Calculated properties

CaB₂C₂ [P4/mbm]
functional: r2SCAN+rVV10
atomic volume: 11 Å^3/atom

Mn₅AgGe₄ [R3̄]
functional: r2SCAN
atomic volume: 15 Å^3/atom

WMnCo₂ [P3m1]
functional: r2SCAN
atomic volume: 12 Å^3/atom

RhZrSbSe₅ [Pm], spin polarization neglected
functional: r2SCAN+rVV10
atomic volume: 26 Å^3/atom

Mn2Sc2SiF6 [Fd-3m]
functional: r2SCAN+U
atomic volume: 16 Å^3/atom

BaNi₂SiO₆ [R3̄m]
functional: r2SCAN+U
atomic volume: 13 Å^3/atom

WSi [P6̄m2]
functional: r2SCAN
atomic volume: 15 Å^3/atom

HfSbPS6 [P-1]
functional: r2SCAN+rVV10
atomic volume: 24 Å^3/atom

Mn₂Fe [I4/mmm]
functional: r2SCAN
atomic volume: 13 Å^3/atom

Sc₂SbS₅ [P1̄]
functional: r2SCAN+rVV10
atomic volume: 23 Å^3/atom

AuTaWTe₅ [P2/m]
functional: r2SCAN+rVV10
atomic volume: 27 Å^3/atom

In₂SiS₅ [P2₁]
functional: r2SCAN+rVV10
atomic volume: 24 Å^3/atom

ZrGe5 [Cmcm], no spin
functional: r2SCAN
atomic volume: 21 Å^3/atom

MgGe₂Se₅ [I4/mmm]
functional: r2SCAN+rVV10
atomic volume: 21 Å^3/atom

In₂W₂O₅ [P2₁/c]
functional: r2SCAN
atomic volume: 15 Å^3/atom

Al₂TeS₅ [P1]
functional: r2SCAN+rVV10
atomic volume: 24 Å^3/atom

HgGaTeSeI [Cm]
functional: r2SCAN+rVV10
atomic volume: 32 Å^3/atom

Be₂B₂O₅ [Cmc2₁]
functional: r2SCAN
atomic volume: 7 Å^3/atom

Ni₃Ga₂Sb₄ [P3̄m1]
functional: r2SCAN+rVV10
atomic volume: 20 Å^3/atom

Ni₂AlZr₂N₅ [Pm]
functional: r2SCAN
atomic volume: 13 Å^3/atom

Be₂PdCl₆ [C2/m]
functional: optB86b-vdW
atomic volume: 23 Å^3/atom

InRu2O6 [P42/mnm]
functional: r2SCAN
atomic volume: 11 Å^3/atom

CrWO4 [C2/m]
functional: r2SCANh
atomic volume: 10 Å^3/atom

Zr₃Be₄Si₂ [P6̄2m]
functional: r2SCAN
atomic volume: 14 Å^3/atom